First-principles data

compound  space group  case  theory  remark  result
HfSn3O8  P-4m2  -  SevenNet-l3i5+D3(BJ) (machine-learned potential)  -  average volume per atom 14.0 Å3/atom
TiWAl  I4mm  -  HSE06  -  lowest ω_opt(Γ) (< 0 if imaginary) 215.2 cm-1
In4BiSb3  I4mm  at 2 GPa  LDA  -  lowest ω_opt(Γ) (< 0 if imaginary) 32.50 cm-1
NiPtAl4  P4/mmm  -  LDA  -  electronic density of states near the Fermi level (within about 0.4 eV) 0.405 states/eV per atom; PtAl2–NiAl2 mixing energy (Fm-3m endmembers as reference) 7.191 meV atom⁻¹
BaCa2O3  Immm  -  LDA  -  effective mass of electrons 0.57 m₀
Cs2K2OI2  I4/mmm  -  r2SCAN  -  mean electronic dielectric constant ε_∞ 2.868; static refractive index n(0) averaged over directions 1.694
NiPt5Cu4Ga2  C2/m  -  r2SCAN  without LO-TO splitting  maximum zone-center phonon frequency (no LO-TO splitting) 237 cm-1
ZnTiF6  C2/m  -  DD-RSH-CAM  -  calculated smallest valence-to-conduction band gap at the same k-point 11.18 eV